Calculated properties

compound & symmetry & method & bulk modulus [GPa] \\
\hline
SnBaS₃ & Pnma, orthorhombic & r2SCAN+rVV10 & 56 \\
Zn₃Zr₃N & Fd3̄m, cubic & DFT (r2SCAN) & 139 \\